formula & space group & case & functional & result \\
\hline
Tl$_{2}$BrI & P4/mmm & - & PET-OMAD-S (machine-learned potential) & shear modulus (Hill average) 6.46 GPa; Young's modulus (Hill average) 17.42 GPa; elastic constant C11 28.03 GPa; elastic constant C12 23.62 GPa; elastic constant C13 5.48 GPa; elastic constant C33 46.82 GPa \\
InGa$_{2}$P$_{2}$As & P3m1 & at 2 GPa & DFT-HSE06 & calculated smallest direct gap 1.220 eV \\
anatase-type SnO$_{2}$ & - & - & MACE-MPA-0 (machine-learned potential) & energy relative to the Fddd structure -315.9 meV/atom \\
Li$_{4}$Ti$_{3}$V$_{2}$O$_{12}$ & P$\bar{3}$ & - & PBE+U & lattice constant a 5.116 Å; lattice constant c 9.426 Å \\